DFT results

When the (10-10) surface of BaLa2Se3 (P-3m1) (3.8 Å film) is calculated with HSE06, the calculated E<sub>g</sub> is 0.00 eV.
When Ca<sub>2</sub>Al<sub>3</sub> (Fdd2, no. 43) is calculated with HSE06, the calculated E<sub>g</sub> is 0.00 eV.
When Pd4AgO8 (C2/m) is calculated with AM05, the calculated E<sub>g</sub> is 0.00 eV.
When the Ge<sub>2</sub>Si<sub>5</sub>C (010) surface (Cm, no. 8) (5.5 Å slab) is calculated with PBEsol (remark: doubtful: the cells may differ in a second way, such as a distortion that only some of them made, so their differences needn't come from the stated change), the calculated E<sub>g</sub> is 0.28 eV.
We ran HSE06 on the Au<sub>2</sub>Zn<sub>2</sub>In (100) surface (P4/mbm, no. 127) (3.9 Å slab) and found that its calculated E<sub>g</sub> is 0.00 eV.
When TiSn<sub>2</sub>S<sub>2</sub>TeSe<sub>3</sub> (Cm, no. 8) is calculated with HSE06+D3(BJ), the calculated E<sub>g</sub> is 0.00 eV.
When the V<sub>2</sub>Cr<sub>2</sub>GaSe<sub>8</sub> (110) surface (Imm2, no. 44) (10.1 Å slab) is calculated with HSEsol, the calculated E<sub>g</sub> is 1.26 eV.
When the (001) surface of Au2Cu3Al2 (C2/m) (12.6 Å film) is calculated with PBEsol, the calculated E<sub>g</sub> is 0.00 eV.
When PrAlH6 (R-3m) is calculated with HSE06, the calculated E<sub>g</sub> is 3.33 eV.
We ran HSE06 on BeCd<sub>4</sub>SSe<sub>4</sub> (R3m, no. 160) and found that its calculated E<sub>g</sub> is 1.76 eV.
We ran HISS on the (100) face of Rb<sub>2</sub>AgBiCl<sub>6</sub> (rubidium silver bismuth chloride) (I4/m, no. 87) (11.0 Å slab) and found that its calculated E<sub>g</sub> is 3.53 eV.
When RbTlIn<sub>2</sub>I<sub>4</sub> (P2/m, no. 10) is calculated with PBEsol0+SOC, the calculated E<sub>g</sub> is 2.66 eV.
We ran HSE06 on the ordered Ga<sub>0.4</sub>Al<sub>0.6</sub>As (010) surface (Cm, no. 8) (6.0 Å slab) and found that its calculated E<sub>g</sub> is 0.91 eV.
We ran HSE06 on CdZn4Se4Te (C2) and found that its calculated E<sub>g</sub> is 1.59 eV.
We ran HSE06 on the Ta<sub>2</sub>Al (101) surface (I4/mcm, no. 140) (17.8 Å slab) and found that its calculated E<sub>g</sub> is 0.00 eV. Measurements on bulk Ta2Al (P42/mnm) find a band gap of 0 eV (metallic, no gap).
When a (100) film of BaAu2InSn (about 9 Å thick, with Pt for the outermost Au) is calculated with LDA, the calculated E<sub>g</sub> is 0.00 eV.
When the (100) surface of Pd4Si (P4/nbm) (11.0 Å film) is calculated with r2SCAN, the calculated E<sub>g</sub> is 0.00 eV.
We ran HISS on the Fr<sub>2</sub>RbSb (0001) surface (P6<sub>3</sub>/mmc, no. 194) (12.0 Å slab) and found that its calculated E<sub>g</sub> is 0.56 eV.
We ran vdW-DF-cx on the SrRuPb<sub>2</sub>O<sub>6</sub> (001) surface (P2<sub>1</sub>/c, no. 14) (8.3 Å slab) and found that its calculated E<sub>g</sub> is 0.00 eV.
When LaAgF<sub>4</sub> (P4/mmm, no. 123) is calculated with r2SCAN, the calculated E<sub>g</sub> is 3.27 eV.
When the HfV<sub>3</sub>In<sub>2</sub>C<sub>2</sub> (11-20) surface (P3m1, no. 156) (7.6 Å slab) is calculated with r2SCAN, the calculated E<sub>g</sub> is 0.00 eV.
When the (100) surface of K2CuVS4 (Fddd) (5.3 Å film) is calculated with HSE06, the calculated E<sub>g</sub> is 1.12 eV.
When a sheet of GaCl3 is calculated with GLLB-SC, the calculated E<sub>g</sub> is 6.43 eV.
When Ti<sub>3</sub>Ge (Cmcm, no. 63) is calculated with r2SCAN+D3(BJ)-ATM, the calculated E<sub>g</sub> is 0.00 eV.
We ran HSE06 on the (311) surface of Mg3Ga (Pm-3m) (11.7 Å film) and found that its calculated E<sub>g</sub> is 0.00 eV.
When Ga<sub>2</sub>SiTe (I-42d, no. 122) is calculated with HSEsol, the calculated E<sub>g</sub> is 1.36 eV.
We ran HSE06 on the BaMg<sub>2</sub>AuAg (100) surface (I4mm, no. 107) (4.5 Å slab) and found that its calculated E<sub>g</sub> is 0.00 eV.
When K<sub>2</sub>HfH<sub>6</sub> (P-62m, no. 189) is calculated with HSE06, the calculated E<sub>g</sub> is 4.87 eV.
When Cs<sub>4</sub>Cu<sub>3</sub>AgO<sub>4</sub> (Fmm2, no. 42) is calculated with vdW-DF3-opt1, the calculated E<sub>g</sub> is 1.05 eV.
We ran r2SCAN on a (110) film of Ti2TaMo3 (about 9 Å thick) and found that its calculated E<sub>g</sub> is 0.00 eV.
When the Fe<sub>3</sub>Si<sub>4</sub> (010) surface (C2/m, no. 12) (7.2 Å slab) is calculated with HISS, the calculated E<sub>g</sub> is 0.00 eV.
When the SrMg<sub>2</sub>O<sub>3</sub> (010) surface (Immm, no. 71) (8.3 Å slab) is calculated with r2SCAN+D3(BJ)-ATM, the calculated E<sub>g</sub> is 3.25 eV.